Computed values

Q: What does HSE06, on the structure from r2SCAN, of the electrons alone, at long wavelengths give for CuV₂O₆ [P-1]?
A: The HSE06 refractive index is 2.118 and the birefringence at the HSE06 level is 0.151.

Task: estimate the HSE06 result for GdV₂O₄ [Pnma].
Answer: atomic volume 11.0 A^3/atom

Q: What does r2SCAN give for the (210) surface plane of Sr₆HfO₈ [Fm-3m]?
A: The γ_surf is 1.06 J/m².

Task: estimate the r2SCAN+rVV10 result for the (112) surface plane of ordered Mg₀.₅Zn₀.₅S [P-4m2].
Answer: γ_surf 0.72 J/m²

Q: What does r2SCAN give for the (010) surface plane of Ag₂SiO₃ [P2₁2₁2₁]?
A: The γ_surf is 0.81 J/m².

Q: What does Boltzmann equation in r2SCAN give for LuInO₃ [Ibca] (temperature: 300)?
A: The avg. lattice thermal conductivity (LTC) at 300 K with the r2SCAN meta-GGA is 10.4 W/m-K, the κ_lat along the lowest-conductivity axis (T = 300 K, BTE, r²SCAN) is 9.72 W/m-K, the κ_L anisotropy (max/min) at 300 K from the r²SCAN phonon BTE is 1.13, the ⟨Γ/ω⟩ (phonon BTE, r2SCAN, 300 K) is 1.74 % and the ratio of coherence conductivity κ_c to total lattice thermal conductivity κ_L at 300 K (BTE with the r2SCAN functional) is 6.25 %.

Q: What does r2SCAN+U give for Ca₄Cu₂O₇ [P2₁/c]?
A: The E_form is -2.27 eV/atom.

Q: What does HSE06 give for Dy₂O₂(CO₃) [Cmcm] (remark: 4f levels left out)?
A: The calculated electronic band gap is 6.01 eV.

Q: What does r2SCAN give for CoSn₂ [I4/mcm]?
A: The mean interband contribution to Im ε between 800 and 2500 nm is 38.9, the average C_abs/V of a small sphere in water (λ = 700–1350 nm) is 3.8 μm² per μm³ and the average C_abs/V of a small sphere in water (λ = 400–700 nm) is 8.7 μm² per μm³.

Task: estimate the r2SCAN, harmonic result for ReAl₁₂ [Im-3].
Answer: r2SCAN wavenumber of the lowest Γ-point optical phonon (negative when imaginary) 159 1/cm, max. phonon frequency at q = 0 (r2SCAN, without NAC) 405 1/cm, minimum r2SCAN phonon frequency at cell-doubling zone-boundary points (negative if imaginary) 93 1/cm, largest-magnitude imaginary frequency in the r2SCAN phonon spectrum (shown as negative, 0 if none) 0 1/cm, phonon cutoff frequency from r2SCAN 405 1/cm and first moment of the normalized r2SCAN phonon density of states 244 1/cm

Task: estimate the r2SCAN result for FePd7 [I4/mmm].
Answer: shear modulus μ 66 GPa and E 177 GPa

Q: What does r2SCAN+rVV10 give for perovskite BaSnO₃?
A: The E_form is -2.56 eV/atom.

Q: What does HSE06 give for ZnBeGe2N4 [I-4]?
A: The net magnetization is 0.00 μ_B/atom.

Q: What does r2SCAN+rVV10 give for CuAlSnS₄ [P4₁22]?
A: The atomic volume is 18.8 A^3/atom.

Q: What does r2SCAN give for Fe2Ni5Ga [Fmmm]?
A: The shear modulus μ is 84 GPa and the E is 220 GPa.

Task: estimate the r2SCAN with the coupling to phonons result for Ti5Si3 [P63/mcm].
Answer: linear specific heat coefficient γ_el (r2SCAN, incl. any SOC correction) 10.85 mJ/(mol K²)